[HSE] Li2MgCdAs2 in P-4m2: theoretical minimum direct band gap = 1.575 eV, harmonic average of the effective mass of holes over crystal directions = 0.229 m0
[BEEF-vdW] ordered Mg0.5Cd0.5O in Pmmn: theoretical minimum direct band gap = 1.498 eV
[PBE0] 9R-ZnS: theoretical minimum direct band gap = 4.102 eV; vs experiment: ZnS (β, F-43m): band gap 3.66 eV
[r²SCAN] SrPbH2O2ClBr in P3m1, +1.6% [11-20] uniaxial strain: theoretical minimum direct band gap = 4.141 eV
[r²SCAN] BaYAgSe3 in Cmcm, +2% biaxial strain in (001), no Poisson relaxation: theoretical minimum direct band gap = 1.968 eV
[HSE] BeCdHgSe3 in P3m1: theoretical minimum direct band gap = 1.215 eV, harmonic average of the effective mass of holes over crystal directions = 0.267 m0
[MS2] RbCsSc2S4 in P-6m2: theoretical minimum direct band gap = 3.038 eV
[rSCAN] Pb2BeCd3Se6 in P3m1: theoretical minimum direct band gap = 1.173 eV
[DD-PBE0] C5H4O3 in P21/c, at 8 GPa: theoretical minimum direct band gap = 5.478 eV
[r²SCAN] BaSrInSbO6 in F-43m, constrained to the BaSrNiSbO6 lattice: theoretical minimum direct band gap = 3.307 eV
[rVV10] C8H12N4 in P-1, +2.4% strain along [001], no Poisson relaxation: theoretical minimum direct band gap = 3.009 eV
[DD-r2SCANH] CO2-III in Cmce, -1.2% [100] uniaxial strain: theoretical minimum direct band gap = 12.38 eV